First-principles data

Crystal; Case; Functional; Ionization potential [eV]
BSe; sheet, two layers, turned 180°, Se over B; N12-SX; 5.85